Simulation summary

Compound, System, Method, Remark, Quadrupole interaction constant C_Q of the ⁷¹Ga nucleus [MHz]
InGaZnO₄ in the amorphous state, "Ga atom (bonded to 5 O; to 4 O without the defect; 3.79 Å from the defect) at an O vacancy (charge +2; the missing O was bonded to 1 Ga and 2 Zn; nearest metals Zn at 2.0 Å, Zn at 2.0 Å, Ga at 2.6 Å, Ga at 2.9 Å and In at 3.7 Å)", LAK on r2SCAN geometries, "such values missed their lab check; a learned potential made the glass; includes a lasting rearrangement of the glass; the sign means little, as η is near 1", 22.2